Simulation summary

Compound, Case, Functional, Charge on the Y atom from Hirshfeld population analysis (HPA) [e], Least positive Hirshfeld charge on one methylamido ligand [e], Most positive Hirshfeld charge on one methylamido ligand [e], Hirshfeld spin density on Y, Lowest Hirshfeld spin population on one methylamido ligand, Highest Hirshfeld spin population on one methylamido ligand
gaseous Y(NHMe)3⁺, "doublet, cation of: tris(methylamido)yttrium", ωB97X-D3(BJ), 0.96, -0.15, 0.32, 0.02, 0.00, 0.95